Calculated properties

Task: estimate the r2SCAN+rVV10 result for an isolated Mo adatom on Ta(110) with 25% Ga in the top layer (remark: the added element's arrangement is assumed).
Answer: adatom–Ta bond length (shortest) at the most stable site 2.45 Å, h_ad at the global-minimum site (zero at the clean surface's outermost atom) 1.35 Å, QTAIM (Bader) charge at the minimum-energy site -0.46 e and absolute value of the Hirshfeld-projected spin moment on the adatom, most stable site 0.00 μB